{"compound": "ZrTi3O8", "space_group": "P-4m2", "method": "DFT-PBEsol", "enthalpy of formation [eV atom⁻¹]": -3.23}
{"compound": "Al5InN6", "space_group": "No. 12", "method": "DFT (LDA)", "remark": "doubtful: it includes the strain energy of another functional's geometry", "enthalpy of formation [eV atom⁻¹]": -1.28}